DFT results

Zn3In2As2Se2S [Imm2]
functional: DFT (r2SCAN)
high-frequency dielectric constant ε_∞ (r2SCAN): 8.23

CuAlTeSe [I2_12_12_1]
functional: DFT (r2SCAN)
high-frequency dielectric constant ε_∞ (r2SCAN): 7.78

BeGaAsTe [Pmn2_1]
functional: DFT (r2SCAN)
high-frequency dielectric constant ε_∞ (r2SCAN): 8.98

Sr2Hf3O8 [C2/m]
functional: DFT (r2SCAN)
high-frequency dielectric constant ε_∞ (r2SCAN): 3.53